Compound & Space group & System & Theory & Density of states within about 0.4 eV of the Fermi level [states/eV per atom] \\
\hline
TiMoS$_{4}$ & P$\bar{6}$m2, hexagonal & neutral sulfur monovacancy (V$_{\mathrm{S}}$) (next to 3 Mo), 24-atom cell & rev-vdW-DF2 & 0.333 \\
TaNbRu$_{3}$Co$_{3}$ & P4mm, tetragonal & - & WC & 1.148 \\